DFT results

Task: estimate the r²SCAN-D4/SMD//B3LYP-D4 with no outer waters result for the aqueous conversion of [Ce(C3H2O4)(H2O)8]⁺ (tricapped trigonal prismatic, doublet, ligand bound by 1 carboxyl O) to [Ce(C3H2O4)(H2O)5]⁺ (capped trigonal prismatic, doublet, ligand bound by 2 carboxyl O) (balanced by liquid water; ligand, in any protonation state: malonate) (remark: not checked against measurements; Ce's f orbital was held fixed, which can move it by several kJ/mol).
Answer: ΔG⦵ at 25 °C -1.3 kJ mol⁻¹

Task: estimate the r²SCAN with semicore states result for an O atom (bonded to 3 In and 1 Zn at 2.11 to 2.35 Å) in amorphous In-Ga-Zn oxide (In:Ga:Zn = 5:1:3) (defect-free, quenched sample 1) (remark: such values missed their lab check; a learned potential made the glass).
Answer: ¹⁷O quadrupolar coupling constant C_Q 3.82 MHz

Task: estimate the PBEsol (partly with r²SCAN force constants) + T-matrix and Boltzmann transport result for Ge on As's site in zinc-blende GaAs [F-43m] (charge -1, no free-carrier scattering, 1e20 defects/cm³) (remark: the same calculation in r2SCAN missed its lab check on dopants that give free carriers; the defect's scattering is probably a little low; the change in the bonds probably reaches beyond the atoms calculated).
Answer: relative reduction in κ_ph (300 K) 7.3 % and defect-induced thermal resistivity at 300 K 2.2 m K/kW

Q: What does rev-vdW-DF2 give for an adlayer of EtCp on Ni/Si-terminated NiSi(010) (axes b < a < c) (periodic surface cell of 1.73 square nanometres) (remark: not checked against measurements)?
A: The mean energy of formation per adsorbate from CH4(g) and H2(g) at 4.6 per nm² is 6.70 eV.

Q: What does transition-state theory on optB88-vdW//r²SCAN+rVV10 give for pentanenitrile adsorbed on clean W(110) (1.13 nm² periodic slab model) (remark: not checked against measurements)?
A: The activation energy for molecular desorption from the Arrhenius equation at 250 °C is 3.51 eV, the common logarithm of k_des in s⁻¹ for the molecularly adsorbed species leaving intact at 150 °C is -22.9, the common logarithm of k_des in s⁻¹ for the molecularly adsorbed species leaving intact at 250 °C is -14.8, the common logarithm of k_des in s⁻¹ for the molecularly adsorbed species leaving intact at 350 °C is -9.4 and the common logarithm of k_des in s⁻¹ for the molecularly adsorbed species leaving intact at 450 °C is -5.5.

Q: What does r²SCAN+rVV10 give for an inhibitor layer of 1-hexyne (bound by BuCCH + H* → C6H11*) on a-SiO2 slab with 4.1 surface OH per nm² (1.45 nm² slab cell, inhibitor loading 0.7 molecules/nm²) (remark: one patch of a glass that a learned potential made; the slab has a lower form; this layer may not form)?
A: The fractional coverage based on van der Waals radii is 0.26, the maximum gap diameter, d_max is 9.1 Å and the mean molecular height above the surface, measured to the topmost atom is 2.1 Å.

Q: What does PBE0-D3(BJ)//ωB97X-D3(BJ) give for the gas-phase dissociative ionization e⁻ + SiCl3(NMe2) → SiCl2(NMe2) + Cl⁺ + 2 e⁻ (remark: not checked against measurements)?
A: The thermodynamic energy threshold E_thr at 0 K is 17.58 eV.

Task: estimate the PBE0-D3(BJ)//ωB97X-D3(BJ) result for gaseous WI6 (name: tungsten hexaiodide) (remark: not checked against measurements; the neutral has a lower form).
Answer: vertical ionization potential 8.26 eV, AIE (cation rearranges) 7.36 eV and adiabatic electron affinity E_ea 4.14 eV

Q: What does transition-state theory on rev-vdW-DF2//r²SCAN+rVV10 give for AlCl3 adsorbed on a full inhibitor layer of aniline (bound by aniline → C6H6N* + ½ H2; 1.9 per nm²) on clean Ru(0001) (supercell area 1.57 nm², p_gas = 10 Pa) (remark: not checked against measurements; with estimated vibrations)?
A: The log10(equilibrium coverage) of the molecularly adsorbed species at 250 °C, as a fraction of sites and with reactions neglected is 0.0.

Q: What does harmonic transition-state theory on RPBE//rev-vdW-DF2 give for the reaction Mo(OH)Cl4* → MoOCl4* + H* on Si-terminated Mo3Si(110)?
A: The log10 k_f(200 °C) in s⁻¹ is 1.7, the log10 k_f(300 °C) in s⁻¹ is 3.7, the log10 k_f(400 °C) in s⁻¹ is 5.0 and the log10 of the reverse reaction rate per site in s⁻¹ at unit coverages and 300 °C is 5.5.

Task: estimate the B3LYP-D4/C-PCM result for the aqueous cleavage of the Ge-F bond of Ge(OH)3-F by H2O2 (keeping its O-O bond) (extra explicit waters: 3, etchant: 1 M, mechanism: associative) (remark: this method missed its lab check).
Answer: free energy rise between the two structures that determine the ωB97M-V barrier (25 °C) 42.6 kJ mol⁻¹

Task: estimate the ωB97M(2)//PBE0-D3(BJ) result for the gas-phase reaction AlMe3(PH3) → AlMe3 + PH3 (remark: this method missed its lab check).
Answer: bond dissociation enthalpy (BDE) at 298 K 39.0 kJ mol⁻¹

Q: What does r²SCAN+rVV10 give for a free-standing (110)-oriented film of polar orthorhombic HfO2 (Pmn21, 4 cation layers thick) (Miller indices referred to a 3.4 × 5.1 × 3.8 Å cell, clean surface) (remark: not checked against measurements)?
A: The average bond length of 2-fold coordinated surface O is 2.03 Å, the avg. Bader charge of surface O (CN = 2) is -1.29 e, the average bond length of 3-fold coordinated surface O is 2.14 Å, the avg. Bader charge of surface O (CN = 3) is -1.34 e, the average bond length of 4-fold coordinated surface O is 2.19 Å and the avg. Bader charge of surface O (CN = 4) is -1.34 e.

Q: What does DD-RSH-CAM give for a K-for-Ga substitution in β-Ga2O3 (4i lattice site, nearest-neighbour shell of 6 O atoms, mean separation 2.00 Å) (remark: a lower state may be missing)?
A: The 300 K emission peak width (FWHM) for capture of a CBM electron by the -1 charge state is 0.74 eV.

Task: estimate the r²SCAN result for the C-C pair (C off-centre on a vacant Ni site) in NiAl [Pm-3m] (CsCl type structure, 108-site supercell, 2.97 Å apart, on lattice sites 4.05 Å apart, sharing 2 host neighbours, each C beside 1 Ni and 4 Al).
Answer: V_rel(pair) − ΣV_rel(isolated defects) 0.3 Å^3, largest shift in position of any host atom 0.25 Å, QTAIM atomic charge q(C) -2.38 e, minimum C-Ni distance 1.94 Å and displacement of C from the ideal lattice site 1.16 Å

Task: estimate the PBE0-D3(BJ)//ωB97X-D3(BJ) result for gaseous Ta(NEtMe) (name: (ethylmethylamido)tantalum) (remark: the singlet is spin-contaminated, so the true gap is probably about twice this).
Answer: singlet–triplet electronic energy gap (E_S − E_T) 0.31 eV